Calculated properties

W2ZnMgO8 in P2
functional: PBEsol
minimum distance from Zn to its nearest neighbors: 2.025 angstrom
d_max from Zn to its first coordination shell: 2.191 angstrom

ZnMnTe2 in Cm
functional: PBE
minimum distance from Zn to its nearest neighbors: 2.672 angstrom
d_max from Zn to its first coordination shell: 2.682 angstrom

ZnMgO2 in C2/m
functional: r²SCAN
minimum distance from Zn to its nearest neighbors: 2.124 angstrom
d_max from Zn to its first coordination shell: 2.134 angstrom

CdZn3O4 in Cm
functional: PBE
minimum distance from Zn to its nearest neighbors: 1.982 angstrom
d_max from Zn to its first coordination shell: 2.064 angstrom